Simulation summary

transition-state theory on r2SCAN+rVV10 (no better than guessing on published processes) gives the initial uptake of bis(ethylbenzene)molybdenum after the inhibitor ethanol (100 Pa; a layer with a one-molecule gap in each cell wherever it stays) on uncovered Mo(110) vs. NH2/NH-terminated amorphous Si3N4 (4.3 and 4.3 per nm² respectively) (precursor pressure of 10 Pa) (remark: this method missed its lab check on sticking probabilities; first steps on ideal surfaces, not a film's selectivity; one patch of a glass that a learned potential made; the slab has a lower form; this approach missed its lab check on selectivity; uptake on Mo(110) is rough; uptake on Si3N4 is rough) a log10 of the uptake rate on Mo(110) over that on Si3N4 (150 °C) of 12.3, a log10 of the uptake rate on Mo(110) over that on Si3N4 (250 °C) of 10.1 and a log10 of the uptake rate on Mo(110) over that on Si3N4 (350 °C) of 8.6.